Simulation summary

crystal & symmetry & functional & result \\
\hline
rhombohedral ordered AlAs$_{0.5}$Sb$_{0.5}$ & #160 & PET-MAD-S 1.6 (machine-learned potential) & elastic constant C44 29.54 GPa; Poisson's ratio (Hill average) 0.267; Vickers hardness (empirical estimate) 4.810 GPa; longitudinal speed of sound in a polycrystal 5.020 km/s; transverse speed of sound in a polycrystal 2.830 km/s; elastic Debye temperature 315.7 K \\
SnGeSSe & R3m & PET-OMAD-S (machine-learned potential) & elastic constant C44 38.17 GPa; Poisson's ratio (Hill average) 0.264; longitudinal speed of sound in a polycrystal 3.796 km/s; transverse speed of sound in a polycrystal 2.149 km/s; elastic Debye temperature 250.9 K \\
hexagonal AlCN$_{2}$ & #194 & PET-OMAD-S (machine-learned potential) & elastic constant C44 153.0 GPa \\
hexagonal TiMoN$_{2}$ & #174 & PET-OMat-S (machine-learned potential) & elastic constant C44 138.0 GPa; Poisson's ratio (Hill average) 0.285; longitudinal speed of sound in a polycrystal 8.268 km/s; transverse speed of sound in a polycrystal 4.535 km/s; elastic Debye temperature 685.8 K \\